When La3Ga3Al (C2/m) is calculated with r2SCAN, the 5d-projected local density of states at the Fermi level per eV per lanthanum atom is 0.79, the 4f-projected local density of states at the Fermi level per eV per lanthanum atom is 0.068, the 4s-projected local density of states at the Fermi level per eV per gallium atom is 0.021, the 4p-projected local density of states at the Fermi level per eV per gallium atom is 0.31 and the 3p-projected local density of states at the Fermi level per eV per aluminum atom is 0.15.